Computed values

In2NbSbO8 (space group P2); CHGNet 0.3.0 (machine-learned potential) (remark: without LO-TO splitting); highest optical phonon frequency at Γ: 690 cm-1
Ag6Cu (space group R-3); DFT-HSE06 (remark: without LO-TO splitting); highest optical phonon frequency at Γ: 156 cm-1
Co4Zn3Sn (space group I4/mmm); SevenNet-0 (machine-learned potential) (remark: without LO-TO splitting); highest optical phonon frequency at Γ: 231 cm-1
Na2AgAsSeS3 (space group Cm); MACE-MPA-0 (machine-learned potential) (remark: without LO-TO splitting); highest optical phonon frequency at Γ: 370 cm-1
MgSn3C4N8 (space group R-3m); DFT-PBEsol (remark: without LO-TO splitting); highest optical phonon frequency at Γ: 1941 cm-1
Be2Cd3SSe4 (space group I-4m2); DFT-r2SCAN (remark: without LO-TO splitting); highest optical phonon frequency at Γ: 508 cm-1
PtAuIn3 (space group P2/m); MACE-MPA-0 (machine-learned potential) (remark: without LO-TO splitting); highest optical phonon frequency at Γ: 156 cm-1
Sn2TiS6 (space group P-31m); DFT (LDA) (remark: without LO-TO splitting); highest optical phonon frequency at Γ: 332 cm-1
C5H6O2 (space group P2_1/c), at 3 GPa; PET-OMAD-S+D3(BJ) (machine-learned potential) (remark: without LO-TO splitting); highest optical phonon frequency at Γ: 3136 cm-1
CaLuSeS (space group P4mm); DFT-PBEsol (remark: without LO-TO splitting); highest optical phonon frequency at Γ: 320 cm-1
Zn2Cd2SeTe3 (space group Amm2); MACE-MPA-0 (machine-learned potential) (remark: without LO-TO splitting); highest optical phonon frequency at Γ: 169 cm-1
Al8PAs5Sb2 (space group R3m); DFT-PBEsol (remark: without LO-TO splitting); highest optical phonon frequency at Γ: 428 cm-1